Computed values

compound; space group; case; method; remark; maximum S²σ/τ at 300 K for abs(S) ≥ 100 μV/K [×10¹⁰ W/(m K² s)]
ZnSnP2; P-4m2; p-type carriers; r²SCAN+SOC; The undoped crystal's own electrons and holes change the coefficient by 10 μV/K or more up to 10¹⁸ per cm³ at 900 K, and the second set's often at heavier doping and lower temperature too. Those values hang on the gap, and on giving electrons and holes the same relaxation time. r2SCAN usually makes a gap too narrow. HSE06 gives these bands a gap of 1.27 eV; 14